Simulation summary

When the reaction Ta(CH3)2(NH2)Cl2* → Ta(CH3)(NH2)Cl2* + CH3* on N-terminated ε-TaN(10-11) is calculated with harmonic transition-state theory on rev-vdW-DF2 (remark: this method missed its lab check on barriers; a bond is so stretched that an adsorbate may be little more than its pieces), the log10 of the forward rate coefficient in s⁻¹ at 200 °C is 11.0, the log10 of the forward rate coefficient in s⁻¹ at 300 °C is 11.4 and the log10 of the forward rate coefficient in s⁻¹ at 400 °C is 11.7. We ran harmonic transition-state theory on optB88-vdW//rev-vdW-DF2 on the dissociation of adsorbed Hf(NH)F3 into adsorbed HfNF3 and H on the Hf/N-terminated HfN(100) surface (remark: the same calculation in rev-vdW-DF2 missed its lab check on barriers; the barrier may be too low, as DFT didn't follow the whole path) and found that its log10 of the forward rate coefficient in s⁻¹ at 200 °C is -1.1, its log10 of the forward rate coefficient in s⁻¹ at 300 °C is 1.5, its log10 of the forward rate coefficient in s⁻¹ at 400 °C is 3.3 and its log10 of the reverse rate constant in s⁻¹ at 300 °C, per site at unit coverages is 1.5. We ran r2SCAN+rVV10 on (0001)-oriented wurtzite Ga0.67Sc0.33N between short-circuited iridium-terminated IrAl(001) electrodes (8 cation planes thick, ordered alloy with zigzag chains of the rarer cation, CsCl-type IrAl strained to fit the film, abrupt single-domain model, at the interface that the polarization points toward) (remark: not checked against measurements) and found that its Sc(film)–Ir(electrode) contacts per unit interface area is 14.1 per nm², its shortest distance from a film scandium atom to an electrode iridium atom is 2.64 angstrom, its mean contact distance between the film's scandium and the electrode's iridium atoms is 3.10 angstrom, its Sc(film)–Al(electrode) contacts per unit interface area is 1.2 per nm², its shortest distance from a film scandium atom to an electrode aluminum atom is 3.48 angstrom and its mean contact distance between the film's scandium and the electrode's aluminum atoms is 3.48 angstrom. When a Ga atom (with a share of the trapped electrons; neighbours O at 1.92, 1.92, 1.93 and 2.33 Å; nearest metal Ga at 2.41 Å; 1.76 Å from the defect) at an O vacancy (charge 0; the missing O was bonded to 3 Ga and 1 Zn; nearest metals Ga at 1.4 Å, Ga at 1.8 Å, Zn at 2.6 Å, Ga at 2.8 Å and Ga at 3.5 Å) in amorphous Ga-Zn mixed oxide with a molar Ga-to-Zn ratio of 5:1 is calculated with r²SCAN (remark: such values missed their lab check; a learned potential made the glass; includes a lasting rearrangement of the glass), the ⁷¹Ga quadrupolar coupling constant C_Q is -19.1 MHz and the electric field gradient asymmetry parameter is 0.56. We ran HSE06 on r2SCAN geometries on an O atom (bonded to 2 Ga and 1 Zn at 1.84 to 1.91 Å) in amorphous Ga-Zn mixed oxide with a molar Ga-to-Zn ratio of 1:2 (defect-free, quenched sample 4) (remark: such values missed their lab check; a learned potential made the glass) and found that its ¹⁷O NMR quadrupolar coupling parameter C_Q is 3.80 MHz. When a N dopant on an O site paired with a C dopant on an O site (N_O–C_O) in ferroelectric orthorhombic hafnium oxide (charge +3, at a 3-fold site of O, C1 symmetry, local vibrational mode: the highest of 2, shared by the defect's C and N) is calculated with HSE06 at r2SCAN's lattice (remark: its lab check passed, but had no case like this; the structure may be metastable in r2SCAN), the harm. freq. is 1583 cm^-1. We ran r2SCAN+rVV10 on the reaction NH3(g) + Cl* → NH2* + HCl(g) (exchange with a surface group; the molecule's H atom bonds to the surface group's Cl atom, and the rest of the molecule stays on the surface) at a surface In atom on InN (11-20) surface, otherwise clean (a neighbouring N bears H, 1.40 nm² cell) (remark: the reference surface relaxed to a lower form; the surface rearranged as it relaxed) and found that its ZPE(adsorbed state before reaction) − ZPE(separated reactants) is 0.12 eV and its ΔZPE of reaction (separated reactants → separated products) is -0.09 eV. When the aqueous equilibrium [Ge(OH)6]²⁻ + C2H4O3 ⇌ [Ge(C2H2O3)(OH)4]²⁻ + 2 H2O (ligand, in any protonation state: glycolate) is calculated with ωB97M-V/SMD//B3LYP-D4 with 12 explicit outer waters plus a DLPNO-CCSD(T) correction found without them (remark: not checked against measurements, and ωB97M-V/SMD's mean absolute error on binding constants is 2.5 log units), the log K_eq at 25 °C is 12.6. We ran optB88-vdW//rev-vdW-DF2 on CH3CH2I(ads) → CH2CH2I(ads) + H(ads) on Rh(111) at a PF3 precoverage of 3.0 nm⁻² (1.01 nm² cell) (remark: the same calculation in rev-vdW-DF2 missed its lab check on clean surfaces' barriers; an adsorbed state may be short-lived; further bonds break past the saddle) and found that its activation energy of the reverse reaction from the separately adsorbed products is 0.52 eV. We ran PBEsol on HSE06 geometries on a N dopant on an O site paired with an Al dopant on a Zr site (N_O–Al_Zr) in monoclinic zirconia (charge +3, spin 1/2, on the O site with 3 Zr at a mean 2.09 Å, about C1 symmetry, nucleus: N with 2 O at 1.30 to 1.35 Å, 1 Al at 1.92 Å and 1 Zr at 2.86 Å, part of the defect and with the most spin) and found that its ¹⁴N isotropic hyperfine coupling constant is 23.1 MHz, its ¹⁴N dipolar HFCC A_dip (A∥ = A_iso + 2A_dip) is 29.2 MHz, its ¹⁴N nuclear quadrupole coupling constant is 4.63 MHz and its atomic spin population (Voronoi partitioning) is 0.497 electrons. We ran HISS on interstitial O near the interface of Al2O3 on cation-terminated In0.5Ga0.5As(001) (0.7 Å into the In0.5Ga0.5As from interface 2, the lower cation-terminated (001) face of In0.5Ga0.5As against Al2O3, bonded to 1 Al + 1 Ga + 1 In at charge 0, bonded to 1 Al + 1 Ga at charge -2) (remark: one site in one model; shallow levels aren't counted; the defect moves or rebonds away from this site) and found that its stable charge state q for E_F anywhere in the In0.5Ga0.5As band gap is 0.00 e. We ran ωB97X-D3(BJ) on the product complex of the gas-phase ligand exchange AlH(CH3)2 + Al(N(CH3)2)3 → Al(N(CH3)2)(CH3)2 + AlH(N(CH3)2)2 (singlet) and found that its S − S(separated reactants) at 298 K and 1 bar is -213.0 J/(mol K), its Al···N separation in the additional bonding contact between the reactants is 1.96 angstrom, its bond order (Mayer) of the additional Al···N bonding interaction between the reactants is 0.62 and its Hirshfeld charge of the first reactant fragment is -0.16 e. We ran r2SCAN+rVV10 on the reaction O-Hf(OiPr)3* → O-Hf(OH)(OiPr)2* + MeCH=CH2 (alkene elimination; following O-H* + Hf(OiPr)4 → O-Hf(OiPr)3* + iPrOH; the grafted Hf is bonded to one O and one OH of the surface) on α-cristobalite SiO2(101) with a single-silanol density of 4.9 nm⁻² (1.63 nm² cell) and found that its highest occupied orbital energy E_HOMO of the unreacted slab (vacuum level at zero) is -6.50 eV, its E_LUMO of the slab vs. vacuum (before the step) is -1.33 eV, its E_HOMO (slab, vs. vacuum, after reaction, any gas product removed) is -6.41 eV and its lowest unoccupied energy level of the product slab with respect to vacuum, without any gaseous by-product is -1.40 eV. When the reaction InMe3 → InMe2* + Me* (dissociative adsorption) on bare Cu2O(111) (1.24 nm² cell) is calculated with r2SCAN+rVV10 (remark: the reference surface relaxed to a lower form; the surface rearranged as it relaxed), the new In-O bond length in the product is 2.17 angstrom and the new C-Cu bond length in the product is 1.90 angstrom. We ran PBEsol on HSE06 geometries on a Si dangling bond (backed by three Si, a centre of the Pb family) (charge 0; spin moment 1 μB; 1.0 Å into the Si0.75Ge0.25 from the interface; nearest its centre are Si at 0.0 Å, Si at 2.3 Å and Si at 2.3 Å) in a stack of Si0.75Ge0.25(110)/SiO2 heterostructure with the Si0.75Ge0.25 epitaxially strained to Si (remark: atoms' shifts narrowly missed their lab check; one small model of the interface) and found that its defect-induced initial-state Si 2p core-level shift for one atom 0.0 Å from the defect center is 0.11 eV, its mean initial-state Si 2p core-electron binding energy shift (ΔCEBE) induced by the defect on 3 atoms lying 2.3 Å from its centre is 0.02 eV, its mean initial-state O 1s core-electron binding energy shift (ΔCEBE) induced by the defect on 2 atoms lying 3.3 Å from its centre is 0.00 eV, its mean initial-state Si 2p core-electron binding energy shift (ΔCEBE) induced by the defect on 2 atoms lying 3.7 Å from its centre is 0.03 eV, its mean initial-state Si 2p core-electron binding energy shift (ΔCEBE) induced by the defect on 3 atoms lying 3.8 Å from its centre is 0.00 eV and its mean initial-state Si 2p core-electron binding energy shift (ΔCEBE) induced by the defect on 2 atoms lying 3.9 Å from its centre is -0.01 eV. We ran ωB97M-V/SMD//B3LYP-D4 on Sc–O bond cleavage in ScF2(H2O)-OSc(OH)2(H2O) (a cluster model of Sc2O3) by H2O2 in aqueous solution with the reagent's O–O bond left intact (3 further explicit waters, etchant at 1 mol/L, a path on which the metal first binds the new group) (remark: this method missed its lab check; the metal has fewer neighbors than in many solids, so may react far more easily than its film; the metal may hold too few waters; ωB97M-V's barriers on metals are below measured ones; forms with a further bridge, which can be much lower, were left out) and found that its overall free-energy barrier ΔG‡ (25 °C, largest climb from the reactants or any earlier minimum) is 49.6 kJ mol⁻¹ and its log10 of the reaction rate per bond in 1/s from the Eyring equation at 25 °C with 1 M etchant is 4.1. We ran rev-vdW-DF2//r2SCAN+rVV10 on the etch step (*Si)2CF2 → the surface without it + CF2(g) (CF2 leaving; once the site has reacted with 1 F2; C in place of the reacting Si atom) on dimerized Si(100)-(2×1) with one terminal Si-F bond per dimer atom (1.18 nm² cell) (remark: r2SCAN+rVV10 missed its lab check on desorption) and found that its reaction energy to separated products is 3.24 eV. We ran harmonic transition-state theory on RPBE//rev-vdW-DF2 on the reaction CoCp(CO)2* → Co(cyclo[CCHCHCHCH])(CO)2* + H* on Si-terminated CoSi2(111) precovered with 6.1 Co per nm² (1.49 nm² cell) (remark: may be too fast, as any rise to the separated fragments isn't counted) and found that its log10 of the reactive sticking coefficient at 300 °C is 0.0. When an O atom (bonded to H and C, and to Al of the surface; donating an H bond to O) of intact adsorbed acetic acid on hydroxylated α-Al2O3(1-102) surface with 4.1 terminal and 4.1 bridging OH groups per nm² (coverage 0.82 per nm²) is calculated with r2SCAN ΔSCF on r2SCAN+rVV10 geometries (remark: not checked against measurements; a bond of the surface opens), the O 1s core-level shift with respect to the O atom bound to H and C in gaseous AcOH is -2.43 eV, the initial-state O 1s core-level shift vs. O bonded to H and C in gas-phase AcOH is -0.58 eV and the core-hole screening contribution to the O 1s binding-energy shift relative to O bonded to H and C in gaseous AcOH is -1.85 eV. When the Al/Co-terminated (110) face of CoAl with one palladium atom substituted at a top-layer aluminum site is calculated with RPBE on rescaled rev-vdW-DF2 geometries (remark: the same calculation in rev-vdW-DF2 missed its lab check on pure metals), the Pd_Al defect formation energy with chemical potentials from solid Pd and solid Al is 1.32 eV and the energy of the impurity at this site relative to the same kind of site 4.1 Å deep (negative means more stable here) is -0.71 eV. We ran PBEsol ΔSCF on r2SCAN+rVV10 geometries on a surface O atom (bonded to H and Ga, and to In of the adsorbate; level with the adsorbate-free surface's top heavy atom) beside the adsorbed product of the step O-H* + InMe3 → O-InMe2* + CH4 on GaAs(110) slab with each top Ga terminated by a single OH and each top As by a single H (coverage 0.74 per nm²) (remark: its lab check passed, but had no case like this; the surface is metastable, as it has a lower form; the product may have lower forms) and found that its BE(O 1s) relative to E_vac of the surface prior to adsorption (single-line experimental calibration) is 536.53 eV. We ran r2SCAN+rVV10 on rutile-type TiO2 with 4 substitutional P and 1 vacancy, both on the Ti sublattice, per 16 formula units (lowest arrangement found, stress-free, space group P1, the ideal rutile cell's axes a ≤ b) (remark: this method missed its lab check; the rutile cell can't hold a distortion that may lower it; the cell is polar, so this may be a frozen ferroelectric's response; undoped rutile TiO2 comes out much too soft) and found that its soft-mode frequency along the a axis is 92 cm^-1, its frequency of the soft mode polarized along b is 89 cm^-1, its soft-mode frequency ω_s in the c direction is 89 cm^-1, its relative contribution of the soft mode to the lattice dielectric constant along a is 0.09, its soft-mode fraction of the ionic dielectric constant along b is 0.10 and its proportion of the ionic dielectric response along c arising from the soft phonon is 0.18. We ran PBE0-D3(BJ)/SMD//B3LYP-D4 on the aqueous cleavage of the Zr-O bond of Zr(OH)3-OZr(OH)3 (a cluster model of ZrO2) by acid hydrolysis with H3O⁺ (6 further explicit waters, etchant at 1 mol/L, hydrolysis) (remark: this method missed its lab check; includes the metal's uptake of water; the metal may hold too few waters; forms with a further bridge, which can be much lower, were left out) and found that its ΔG(separated reactants → reactant complex) at 25 °C is -105.9 kJ mol⁻¹, its Gibbs energy of the transition state relative to the separated reactants (Zr-O forms and Zr-O breaks, 25 °C) is -39.7 kJ/mol and its relative Gibbs energy of the post-reaction complex (25 °C, separated reactants as zero) is -74.3 kJ mol⁻¹. We ran rev-vdW-DF2 on the reaction Ti(CH3)Cl3* → TiCl3* + CH3* on Al-terminated Al3Ti(110) precovered with 7.1 CH3 per nm² (1.4 nm² cell) (remark: this method missed its lab check on clean surfaces' barriers; the layer has a lower arrangement that the search missed; the saddle has no imaginary mode on a rigid slab; the program warned about an electronic state; the search may have missed a lower arrangement of the layer; the layer is metastable; a lower path may have been missed) and found that its apparent activation energy relative to the gas-phase reactant is 1.01 eV. We ran HSE06-D3(BJ)//r2SCAN+rVV10 on the ligand transfer Cl* + Sn(acac)2 → acac* + SnCl(acac), which hands acac to a top Cu atom (originally bonded to 4 Cl) on CuCl2(001) (1.67 nm² cell) (remark: not checked against measurements; a lower magnetic state may exist) and found that its energy change of reaction at infinite separation of reactants and products, using the lowest-energy form of the surface found is 0.68 eV. When the reaction Mo(C6H6)2* → Mo(cyclo[CCHCHCHCHCH])(C6H6)* + H* on Si-terminated tetragonal MoSi2(112) precovered with 6.1 Cl per nm² (1.65 nm² cell) is calculated with RPBE//rev-vdW-DF2 (remark: the surface itself rearranges; the layer rearranges into a higher form than its reference, and a lower one may exist; the search may have missed a lower arrangement of the layer; may include a further rebuilding of the surface; any barrier to entering the layer is left out; only an estimate, as no saddle converged), the apparent activation energy relative to the gas-phase reactant is 2.56 eV. We ran rev-vdW-DF2 on atomic O adsorbed on Mo(110) precovered with 1.1 PhMe per nm² (1.75 nm² cell) and found that its q_Bader(ads) is -1.10 e, its work function change upon adsorption, ΔΦ is 0.01 eV and its top harmonic vibrational frequency of the adsorbed species is 481 cm^-1. When a C atom (bonded to F and 2 C, and to Ga of the surface; one of 2 alike) of intact adsorbed hexafluorobutadiene on clean GaN(10-10) surface (coverage 1.01 per nm²) is calculated with PBEsol ΔSCF on r2SCAN+rVV10 geometries (remark: its lab check passed, but had no case like this), the BE(C 1s) relative to E_vac of the surface prior to adsorption (single-line experimental calibration) is 291.09 eV. We ran PBE0-D3(BJ)//ωB97X-D3(BJ) on the gas-phase ion-pair formation e⁻ + CoCp(CO)(py) → CoCp(CO)⁻ + pyridine⁺ + e⁻ (py: pyridine) (remark: not checked against measurements; a ground state's spin is unsure) and found that its thermodynamic energy threshold E_thr at 0 K is 8.76 eV. We ran PBEsol on HSE06 geometries on In on Al's site (charge 0; 2.1 Å into the amorphous Al2O3 from the interface; nearest its centre are In at 0.0 Å, O at 2.0 Å and O at 2.0 Å) in a stack of amorphous InGaZn4O7 with an amorphous Al2O3 overlayer (remark: atoms' shifts narrowly missed their lab check; one small model of the interface) and found that its defect-induced initial-state Al 2p core-level shift for one atom 3.0 Å from the defect center is -0.07 eV, its defect-induced initial-state Zn 2p core-level shift for one atom 3.1 Å from the defect center is 0.04 eV, its defect-induced initial-state Zn 2p core-level shift for one atom 3.2 Å from the defect center is -0.09 eV, its initial-state ΔBE(Al 2p) due to the defect (single atom, lower ΔBE of 2 site types 3.2 Å from defect center) is -0.13 eV, its defect-induced Al 2p XPS binding energy shift in the initial-state approximation for the one atom of the higher-valued of 2 types located 3.2 Å from the center of the defect is 0.06 eV and its defect-induced initial-state O 1s core-level shift for one atom 3.3 Å from the defect center is 0.10 eV. We ran ωB97X-D3(BJ) on the protolytic elimination of HF from SiF4 + H2O2 to form SiF3OOH in the gas phase and found that its molar reaction entropy Δ_rS at T = 298 K and p = 1 bar is 3.9 J/(mol K) and its ΔZPE of reaction is -5.9 kJ mol⁻¹. We ran PBEsol on r2SCAN geometries on an Os interstitial defect (Os_i) in hafnium diboride (HfB2) [P6/mmm] (remark: not checked against measurements; may not be converged with the cell's size; it pushes an atom of B off its site) and found that its E_sol(Os) vs. bulk Os is 10.54 eV.